[DFT-PBE] La2K2Sb2O [Imm2]: formation energy = -1.3 eV atom⁻¹
[PBE+D3(BJ)] MgZnCl4 [P2/m]: static εr = 7
[AM05] WS2 [P21/c]: density of electronic states g(E) within roughly 0.4 eV on either side of the Fermi level = 0.253 states/eV per atom
[DFT-PBEsol] NiFe3O4 [Pmmm], (001) plane strained biaxially by -2%: cell parameter a = 2.945 Å, length of lattice vector b = 4.145 Å, cell parameter along the c axis = 6.137 Å, density = 6.434 g/cm^3, average nearest-neighbor distance = 2.073 Å, shortest O–neighbor distance in the first coordination shell = 2.072 Å
[DFT-PBEsol] AgMo [P4/mmm]: mean atomic volume = 16 A^3/atom
[DFT-r2SCAN] Na2H6SeSO10 [P1]: formation energy = -1.3 eV atom⁻¹
[mBJ] ordered K0.5Na0.5H2N [Pm], at p = 3 GPa: theoretical minimum vertical band gap = 4.846 eV
[rev-vdW-DF2] W3ReS5Se3 [P3m1]: density of electronic states g(E) within roughly 0.4 eV on either side of the Fermi level = 0.231 states/eV per atom